We ran r2SCAN meta-GGA on Rh2Pt3 in I4/mmm, #139 and found that its crystal density is 17.84 g/cm³, its E_hull (compound itself excluded from the hull) is 4 meV/atom, its E_coh is 5.61 eV/atom and its Fermi-level density of states is 1.28 per eV per atom.

We ran r2SCAN meta-GGA on Zr6ON5 in C2/m (remark: 89% if the elements aren't told apart) and found that its proportion of the equilibrium particle surface occupied by the dominant facet type is 63 %.

When a neutral Ge vacancy in LiGeTe2 in P-1 is calculated with r2SCAN+rVV10, the ΔM_tot per vacancy is 0.00 μ_B.

We ran HSE06 hybrid DFT on Al4GeC4 in P63mc and found that its mean atomic volume is 11.5 Å³ per atom.

We ran r2SCAN meta-GGA on the (331) face of Cu2HfIn in Fm-3m, #225 and found that its WF is 4.63 eV.

We ran r2SCAN+rVV10 on SrSb2P in C2/m, #12 and found that its E_form is -0.58 eV/atom.

When the (11-1) face of monoclinic HfO2 in P21/c, #14 is calculated with r2SCAN meta-GGA (remark: with the H2O split), the adsorption energy of H2O at a cation site is -1.52 eV and the adsorption energy difference (H2O minus NH3) at a metal or metalloid cation site is -0.30 eV.

We ran r2SCAN+rVV10 on Hf3V3N in Fd-3m and found that its maximum on-site magnetic moment is 1.07 μ_B, its magnetization is 0.00 T and its magnitude of the spin polarization at the Fermi level is 38 %.

When Ag8Zn4MnSc3F28 in Pm, #6 is calculated with r2SCANh, the mean atomic volume is 13.7 Å³ per atom.

When TaBe in Cmcm, #63 is calculated with DFT (PBEsol), the E_form is -0.16 eV/atom.

We ran r2SCAN+rVV10 on the (210) face of MgRu2Sb in Fm-3m, #225 and found that its WF is 4.12 eV.

We ran r2SCAN meta-GGA on Hf2Zr3N4 in C2/m, #12 and found that its bulk modulus K is 228 GPa.

We ran a search for surface states (r2SCAN+rVV10) on HgZn2Te2S in Cmc21 (remark: may differ on a face or cut of like energy) and found that its calculated intrusion of empty surface bands into the bulk gap is 0.00 eV, its calculated energy by which filled surface states extend into the bandgap is 0.00 eV and its calculated total extent of surface states into the band gap is 0.00 eV.

When BaLa2Se4 in I-42d, #122 is calculated with r2SCAN+rVV10, the net magnetization is 0.00 μ_B/atom.

We ran r2SCAN+U on SrMoO3 in C2/m and found that its E_f(V_O) at the surface is 4.47 eV.

When ErPtP in P-6m2 is calculated with r2SCAN meta-GGA, the elongation of the Wulff polyhedron is 1, the flatness of the minimum-surface-energy crystal shape is 1.15, the area-weighted mean surface energy from the Wulff construction is 1.30 J/m², the E_f of a 5 nm nanoparticle is -1.318 eV/atom and the equilibrium morphology sphericity is 0.92.

When TiTa4Nb4 in I4/mmm is calculated with r2SCAN+rVV10, the bulk modulus K is 180 GPa.

We ran HSE06 hybrid DFT on Cd2SiS4 in I-4, #82 and found that its net magnetization is 0.00 μ_B/atom.

When La3Ru8B6 in Fmmm, #69 is calculated with DFT (PBEsol), the modulus of rigidity (G) is 75 GPa and the Young modulus is 200 GPa.

When MgPtBi in F-43m, #216 is calculated with r2SCANh, the mean atomic volume is 22.3 Å³ per atom.

We ran r2SCAN meta-GGA on the (10-14) face of ZnInGaO4 in R3m, #160 and found that its surface energy σ is 1.33 J/m².

We ran r2SCAN meta-GGA on the (132) surface of Y6Ag5Tl in Cmmm and found that its WF is 3.46 eV.

We ran r2SCAN+rVV10 on the (100) face of Te2O5 in P21, #4 and found that its surface energy σ is 0.92 J/m².

When MgHgSeS in R3m is calculated with the study of doping limits (r2SCAN+rVV10, against HSE06's band edges), the n-type Fermi-level limit below E_C is -0.19 eV and the p-type doping limit relative to the valence band maximum is -0.37 eV.

We ran r2SCAN meta-GGA on the (10-17) surface of Li4LaP2 in R-3m and found that its surface energy σ is 0.77 J/m².

We ran r2SCAN meta-GGA on GdPtGa2 in Cmcm, #63 (remark: the magnetic order is undecided) and found that its maximum on-site magnetic moment is 7.09 μ_B, its magnetization is 1.13 T, its magnitude of the spin polarization at the Fermi level is 25 % and its FM stabilisation energy against the most favourable competing order is 0.0 meV per magnetic atom.

When the (010) face of BaCuGa2 in Cmcm, #63 is calculated with r2SCAN meta-GGA, the E_ad (intact CH4, r2SCAN) is -0.13 eV.

We ran r2SCAN meta-GGA on the (210) face of antiperovskite MgCo3C in Pm-3m, #221 and found that its surface energy σ is 2.33 J/m².

When CuGeAsTe in R3m, #160 is calculated with r2SCAN+rVV10, the mean atomic volume is 24.2 Å³ per atom.

When the (010) surface of La2Cu3 in Cmcm is calculated with the study of adsorption in HSE06 (starting from r2SCAN's structures), the hybrid-DFT (HSE06) adsorption energy for *H is -0.558 eV.

We ran HSE06 hybrid DFT on MgMn5O8 in I-4m2, #119 (remark: the magnetic order is undecided) and found that its maximum on-site magnetic moment is 4.04 μ_B, its magnetization is 0.38 T and its FM stabilisation energy against the most favourable competing order is -58 meV per magnetic atom.

When CuSc16Ge7Se32 in P-43m, #215 is calculated with HSEsol, the net magnetization is 0.00 μ_B/atom.